Computed values

compound  symmetry  functional  high-frequency relative permittivity  refractive index  refractive index anisotropy (Δn)  below-gap reflectance  optical polarizability [Å³ per formula unit]
Hg2GeSe4  I-4  HSE06 hybrid DFT  8.50  2.92  0.090  0.239  31.5